Simulation summary

A Zn atom (bonded to 4 O; 2.96 Å from the defect) at interstitial H (charge +1; as a hydroxyl; nearest metals Zn at 2.5 Å, Ga at 2.7 Å, In at 2.8 Å, Zn at 2.9 Å and Zn at 3.0 Å) in a-InGaZnO₄ at a low density of 5.53 g/cm³ was studied in DFT-r2SCAN (remark: not checked against measurements; a learned potential made the glass; without the cell's charged background, about 0.2 eV higher per unit of positive charge; with the core hole its sign may differ), where its initial-state Zn 1s core-level binding energy shift relative to the Zn average in the defect-free film equals 0.27 eV and its Zn 1s binding energy shift in the initial-state approximation, relative to the same atom without the defect equals 0.01 eV.
Within DFT-r2SCAN, an In atom (bonded to 5 O; 3.91 Å from the defect) at an O vacancy (charge 0; the missing O was bonded to 3 Ga; nearest metals Ga at 1.6 Å, Ga at 1.8 Å, Ga at 2.4 Å, Zn at 2.7 Å and Ga at 3.5 Å) in amorphous In-Ga-Zn oxide (In:Ga:Zn = 1:2:1) (remark: not checked against measurements; a learned potential made the glass; with the core hole its sign may differ) is found to have an initial-state In 1s core-level binding energy shift relative to the In average in the defect-free film of 0.28 eV and an In 1s binding energy shift in the initial-state approximation, relative to the same atom without the defect of 0.13 eV.
Within ωB97M-V//PBE0-D3(BJ), the gas-phase reaction Pt(CH3)3Cp → Pt(cyclo[CCHCHCHCH])(CH3)2 + CH4 (remark: not checked against measurements) is found to have a heat of reaction, ΔH, at 298 K of 192.9 kJ/mol.
Within r²SCAN+rVV10//rev-vdW-DF2, the Langmuir–Hinshelwood step cyclo[CCHCH₂CH(O)CHCH](a) + O(a) → cyclo[CCHCHCH(O)CHCH](a) + OH(a) over Ru(10-15) (remark: not checked against measurements) is found to have a reaction energy for separately adsorbed reactants and products of -0.14 eV.
Within HSE06 on r²SCAN+rVV10 geometries, polar orthorhombic (Pca21) Hf0.5Zr0.5O2 with Gd on 6.25% of the cation sites and compensating vacancies on 1.56% of the O sites ((111) film at -2% biaxial strain, one quasi-random Hf15Zr15Gd2O63 cell, lowest unconstrained path found for polarization reversal in 32 formula units) (remark: 4f levels left out) is found to have a calculated energy gap (at the transition state) of 4.76 eV.
Within DFT-PBEsol, the band of the rock of SiH2 bonded to Ge and Si (mixed with the rock of SiH3 bonded to Si; one mode per cell) at the reacting site after the step Si2H6(g) → Si2H5* + H* (at two bonded surface atoms (bare Ge and bare Ge)) on otherwise H-covered Si(110) (1.3 nm² cell) (remark: not checked against measurements; the product may have lower forms; less sure, as it couples to atoms that were held; rough, from few k-points) is found to have an in-plane infrared intensity Ix + Iy per cell of 4.2 km/mol.
the gas-phase reaction [Hf(NMe2)4]2 → 2 Hf(NMe2)4 was studied in PBE0-D3(BJ) (remark: not checked against measurements), where its dissociation enthalpy (T = 298 K) equals 53.2 kJ/mol and its reaction entropy at 298 K and 1 bar equals 284 J/(mol K).
BHF on the (211) surface of rhodium was studied in rev-vdW-DF2 (remark: some starts fell apart, so it may be short-lived), where its q_ads (Bader) equals 0.03 e, its adsorption-induced work function change at a coverage of one adsorbate per 1.07 nm² equals 0.36 eV and its largest harmonic frequency of the adsorbed species equals 2391 cm^-1.
Within transition-state theory on r²SCAN+rVV10, the reaction MoCp2H2 → MoH(C5H5)2* + H* (MoCp2H2 = bis(cyclopentadienyl)dihydridomolybdenum) at a full inhibitor layer of acetic acid (bound by AcOH → C2H3O2* + ½ H2; 7.4 per nm²), less one molecule per cell, on W(110) (clean surface) (1.48 nm² periodic slab, gas held at 10 Pa) (remark: not checked against measurements; from a constrained structure, not a true saddle; its electronic state is in doubt; the inhibitors move aside, over an unknown barrier; with estimated vibrations) is found to have a log10(A / s⁻¹) for the reaction from the adsorbed state at 250 °C of 12.2 and a log10 of the first-order rate constant for reaction of the adsorbed species, in s⁻¹, at 250 °C of -18.9.
an antiparallel SnSe₂/ZrSe₂ heterobilayer (SnSe₂ on top) sliding from AbC AcB to AbC BaC stacking (registry given bottom first, anions in caps, strained to a shared lattice constant a) was studied in r²SCAN+rVV10 (remark: not checked against measurements), where its sliding barrier (out of AbC AcB stacking) equals 21.13 meV per unit cell, its sliding barrier per area (out of AbC AcB stacking) equals 1.686 meV/Å², its sliding barrier (out of AbC BaC stacking) equals 8.59 meV per unit cell and its peak interlayer shear stress (out of AbC AcB stacking) equals 352 MPa.
Within transition-state theory on r²SCAN+rVV10, the ligand transfer F* + GaCl3 → Cl* + GaFCl2, which hands Cl to a top Hf atom (originally bonded to 5 F and 3 O) on F-covered monoclinic HfO₂(-111), 18.3 F atoms/nm² (A = 1.31 nm² per surface cell) (remark: this method missed its lab check on barriers; a higher saddle may lie on the way; other bonds change too; the products lie above the transition state; the starting site has a lower form; the surface is metastable, as it has a lower form) is found to have a log10 of the rate per empty site in s⁻¹ for gas-phase reactant at 1 Torr crossing the barrier at 150 °C of 3.0, a log10 of the rate per empty site in s⁻¹ for gas-phase reactant at 1 Torr crossing the barrier at 250 °C of 2.6, a log10 of the rate per empty site in s⁻¹ for gas-phase reactant at 1 Torr crossing the barrier at 350 °C of 2.3, a lg(k/s⁻¹) at 150 °C, reactant already adsorbed of 4.1, a lg(k/s⁻¹) at 250 °C, reactant already adsorbed of 5.7 and a lg(k/s⁻¹) at 350 °C, reactant already adsorbed of 6.8.
the reaction Ni(cyclo[CCHCHCHCH])(CH2CHCH2)* → Ni(CH2CHCH2)* + cyclo[CCHCHCHCH]* on Ni-terminated δ-Ni2Si(100) (axes b < a < c) was studied in RPBE//rev-vdW-DF2 (remark: this method puts whole depositions too far uphill), where its reaction energy for separately adsorbed reactants and products equals 0.30 eV.
the reaction of adsorbed NH₃ with adsorbed O to form adsorbed NH₂ and adsorbed OH on the (110) surface of CsCl-structured RuSi terminated by both Ru and Si was studied in RPBE//rev-vdW-DF2 (remark: not checked against measurements), where its reaction energy for separately adsorbed reactants and products equals 0.29 eV.
A Cl atom (in Cl3MoO; bonded to Mo, and to Al and Ru of the surface) of reacted MoOCl4 (split into Cl3MoO (on Al and Ru) and Cl (on Al and Ru)) on clean RuAl(110) (adsorbed at an areal density of 1.00/nm²) was studied in PBEsol ΔSCF on r²SCAN+rVV10 geometries (remark: not checked against measurements; other products may be lower), where its Cl 2p3/2 binding energy shift relative to Cl bonded to Mo in gas-phase MoOCl₄ (work function of the adsorbate-free surface added) equals -2.38 eV.
a silicon vacancy (V_Si) near the interface of SiO₂ with (001)-oriented Si₀.₇₅Ge₀.₂₅ coherently strained to silicon (at a depth of 0.6 Å in the Si₀.₇₅Ge₀.₂₅ from interface 2, with 2 O + 2 Si as nearest neighbors) was studied in TASK (remark: one site in one model; one charge is only metastable; includes a wider rearrangement of the stack; not converged with the cell's size; the same calculation in HSE06 missed its lab check), where its thermodynamic charge-state transition energy (+1/0) from the valence band top of Si₀.₇₅Ge₀.₂₅ equals -0.28 eV, its thermodynamic charge-state transition energy (0/-1) from the valence band top of Si₀.₇₅Ge₀.₂₅ equals 1.28 eV and its thermodynamic charge-state transition energy (0/-2) from the valence band top of Si₀.₇₅Ge₀.₂₅ equals 0.94 eV.
C substituted for Si at the (011) twin boundary in TiSi₂ (C54 structure) (0.88 solute atoms per nm², with a the shortest axis and c the longest) was studied in DFT-r2SCAN (remark: not checked against measurements), where its energy of segregation from the same kind of site in bulk TiSi₂ to the most stable site (negative if bound) equals -0.54 eV.